(2×1) Si(100) with H on every dimer atom, one each, etch step (*Si)2(*SiH)SiH + HF(g) → (*Si)(*SiH)SiHF + *SiH (HF breaking the Si-Si back bond), 1.18 nm² cell / HSE06-D3(BJ)//r2SCAN+rVV10 (remark: not checked against measurements) / binding energy of the reactant on the surface before reaction (negative if bound): -0.19 eV / reaction energy from the separated reactants to the product: -0.32 eV